Simulation summary

InSb₂O₆ in P4₂/mnm | r²SCAN+rVV10, from the optical spectrum | free-carrier plasma frequency ωp: 2.94 eV
Mg₂PtAuSnSb in R3m | r²SCAN+rVV10, from the optical spectrum | free-carrier plasma frequency ωp: 6.19 eV
NaSrS in P4/nmm | r²SCAN, from the optical spectrum | free-carrier plasma frequency ωp: 2.71 eV
Mg3GeN in Pm-3m | r²SCAN, from the optical spectrum | free-carrier plasma frequency ωp: 4.20 eV
Sc3O4 in Fd-3m | r²SCAN, from the optical spectrum | free-carrier plasma frequency ωp: 2.84 eV
BaNbO₃ in P6₃/mmc | r²SCAN, from the optical spectrum | free-carrier plasma frequency ωp: 2.13 eV
Pt₂Ga₃Ge in Pnma | r²SCAN, from the optical spectrum | free-carrier plasma frequency ωp: 6.26 eV
TaSe₃ (tantalum triselenide) in P2₁/m, wavelength: 633, thickness: 10 | r²SCAN, from the optical spectrum | free-carrier plasma frequency ωp: 2.04 eV
rutile tungsten dioxide | r²SCAN, from the optical spectrum | free-carrier plasma frequency ωp: 4.20 eV
MgHf3CN3 in Pm-3m | r²SCAN, from the optical spectrum | free-carrier plasma frequency ωp: 4.88 eV
CaYP₂ in R-3m | r²SCAN, from the optical spectrum | free-carrier plasma frequency ωp: 3.40 eV
Li3SrNiBi5 in P21/m | r²SCAN, from the optical spectrum | free-carrier plasma frequency ωp: 6.35 eV
BiTeSe₃ in P2₁/m | r²SCAN+rVV10, from the optical spectrum | free-carrier plasma frequency ωp: 2.07 eV
Mg₂Pd in P6₂22 | r²SCAN, from the optical spectrum | free-carrier plasma frequency ωp: 5.99 eV
ZnAl2 in Cmcm | r²SCAN, from the optical spectrum | free-carrier plasma frequency ωp: 9.01 eV
Sr₂RhCd in P2₁/m | r²SCAN, from the optical spectrum | free-carrier plasma frequency ωp: 3.16 eV
La₄AsS₃ in I4/mmm | r²SCAN, from the optical spectrum | free-carrier plasma frequency ωp: 4.89 eV
GaMo₄O₆ in P4/mbm | r²SCAN, from the optical spectrum | free-carrier plasma frequency ωp: 3.09 eV
Nd3N2S in P-3m1 | r²SCAN, from the optical spectrum | free-carrier plasma frequency ωp: 3.74 eV
TiRu7O16 in Immm | r²SCAN, from the optical spectrum | free-carrier plasma frequency ωp: 2.16 eV
ordered Hf₀.₇₅Ti₀.₂₅ in P6₃/mmc, wavelength: 633, thickness: 10 | r²SCAN, from the optical spectrum | free-carrier plasma frequency ωp: 3.87 eV
NH₄WO₃ in P-4m2 | r²SCAN, from the optical spectrum | free-carrier plasma frequency ωp: 5.18 eV
Ag6Mg3Ge4O12 in C2/m | r²SCAN, from the optical spectrum | free-carrier plasma frequency ωp: 3.69 eV
MgZr₂N₃ in C2/c | r²SCAN, from the optical spectrum | free-carrier plasma frequency ωp: 4.87 eV